Computed values

Q: What does r2SCAN ΔSCF on r2SCAN+rVV10 geometries give for a surface Ti atom (bonded to 3 O, and to O of the adsorbate; 0.6 Å above the adsorbate-free surface's top heavy atom) beside intact adsorbed OH on TiN(111) covered by 2/3 ML O + 1/3 ML OH, both on the N sites that continue the bulk lattice (surface coverage 1.08 nm⁻²) (remark: its lab check passed, but had no case like this; an idealized termination; at best metastable, as a reacted form is lower; a bond of the surface opens)?
A: The Ti 2p3/2 CLS relative to the substrate component is 1.26 eV, the ΔBE_initial(Ti 2p3/2) vs. substrate peak is 1.45 eV and the screening component of the substrate-referenced titanium 2p3/2 binding-energy shift is -0.19 eV.

Task: estimate the r2SCAN result for hcp Ru (112̄2)[11̄00] symmetric tilt grain boundary containing P (1 solute atom per 0.95 nm²) (remark: only its sign was checked against measurements; the host has moments that may be an artifact).
Answer: Rice-Wang change in work of separation per solute atom, solute at its most stable site on either fracture surface (negative if embrittling) -2.57 eV and change in work of separation per unit area (solute at its most stable site on either fracture surface) -0.44 J/m2

Task: estimate the PBEsol result for Zn on Al's site in L12 Al3Sc (space group Pm-3m) (remark: not checked against measurements).
Answer: ΔE^f (hydrostatic, ΔV/V_0 = -1.5%) -13 meV, ΔE^f (hydrostatic, ΔV/V_0 = +1.5%) 13 meV, ΔE_f at -2% biaxial strain in the (001) plane, lowest-energy defect orientation -35 meV, ΔE_f at +2% biaxial strain in the (001) plane, lowest-energy defect orientation 18 meV, formation enthalpy change with uniaxial loading along [100] to -1% strain, for the preferred defect orientation -10 meV and formation enthalpy change with uniaxial loading along [100] to +1% strain, for the preferred defect orientation 4 meV

Task: estimate the RPBE result for adsorbed methanol on the bare (111) surface of iridium (adsorbed without dissociation, 0.98/nm²) (remark: the same calculation in r2SCAN+rVV10 missed its lab check).
Answer: energy of adsorption, negative when adsorption is favorable -0.09 eV

Q: What does HSE06-D3(BJ)//r2SCAN+rVV10 give for the reaction GaH(g) + NH2* → NH(GaH2)* (insertion in a surface bond) at a surface In atom on H-passivated InN(0001), except at the reaction site (H on 3 of every 4 surface atoms, including a neighbouring In, 1.30 nm² slab cell) (remark: not checked against measurements; the surface rearranged as it relaxed)?
A: The binding energy before reaction (negative if bound) is -3.01 eV and the energy of the product relative to the separated reactants is -1.77 eV.

Q: What does optB88-vdW on rev-vdW-DF2 geometries give for an ordered monolayer of the amine C8H19N (R-NH2 → RNH2*, R = octyl) on unmodified molybdenum (110) (molecular coverage 4.09 nm⁻², 2 per periodic cell) (remark: not checked against measurements)?
A: The per-molecule reaction energy ΔE_r (from the uncoated surface and gaseous reactant, ΔE_r < 0 favorable) is -1.91 eV.

Q: What does optB88-vdW//rev-vdW-DF2 give for SiHCl2 adsorbed on Si-terminated C54-TiSi2(111) precovered with 3.7 N(CH3)2 per nm² (1.36 nm² cell) (remark: the same calculation in rev-vdW-DF2 missed its lab check on clean surfaces; the layer rearranges into a higher form than its reference, and a lower one may exist)?
A: The E_form (ref. HCl(g), SiH₄(g), H₂(g)) is -2.15 eV and the change in adsorption energy relative to the clean surface (positive = weaker binding) is 0.20 eV.

Q: What does r2SCAN give for interstitial Zn in zinc-blende boron nitride (remark: the spin is unsure; a lower state may be missing)?
A: The unpaired electron number in the q = +2 state is 0.0.

Task: estimate the r2SCAN result for N on O's site in amorphous In-Ga oxide (In:Ga = 1:2) (at an O site originally bonded to Ga at 1.85 Å, In at 2.12 Å, In at 2.19 Å, Ga at 2.21 Å) (remark: a learned potential made the glass; not checked against measurements, and a related check on crystals missed; a single hole may be bound too weakly; one site in one model; a lower form of another sort isn't counted; the holes would rather be in the valence band).
Answer: (0/-1) acceptor level below the conduction band 2.43 eV and acceptor ionization energy (0/-1) -0.60 eV

Task: estimate the r2SCAN result for a free-standing 0.61 nm thick (111) film of cobalt disilicide (space group #225) (atomic layers: 6, termination: Si on Co (both surfaces), as-cut outer layer spacing: 0.77 Å, adsorbate: H (ordered, top surface, 8.2 atoms/nm²), temperature: 300 K, current direction: [101̄], projection: atomic spheres).
Answer: fraction of the ballistic conductance carried by the adsorbed H atoms 0.6 %, fraction of the ballistic conductance carried by layer 1 from the top (Si) 5.5 %, fraction of the ballistic conductance carried by layer 2 from the top (Co) 27.1 %, fraction of the ballistic conductance carried by layer 3 from the top (Si) 4.6 %, fraction of the ballistic conductance carried by layer 4 from the top (Si) 6.7 % and fraction of the ballistic conductance carried by layer 5 from the top (Co) 47.8 %

Q: What does B2GP-PLYP-D3(BJ)//ωB97X-D3(BJ) give for dissociative electron ionisation of isolated CoF₂(NH₂) (products: CoF₂, NH₂⁺, 2 e⁻) (remark: not checked against measurements)?
A: The thermochemical onset at 0 K is 12.48 eV.

Q: What does harmonic transition-state theory on r2SCAN+rVV10//rev-vdW-DF2 give for the reaction Ni(tmeda)(CH3)Cl* → Ni(tmeda)Cl* + CH3* on Al/Ni-terminated NiAl(110) (tmeda: tetramethylethylenediamine) (remark: the same calculation in rev-vdW-DF2 missed its lab check on barriers; a bond is so stretched that an adsorbate may be little more than its pieces; the saddle has no imaginary mode on a rigid slab)?
A: The log10 of the rate constant of the forward reaction in s⁻¹ at 200 °C is 11.9, the log10 of the rate constant of the forward reaction in s⁻¹ at 300 °C is 12.1 and the log10 of the rate constant of the forward reaction in s⁻¹ at 400 °C is 12.3.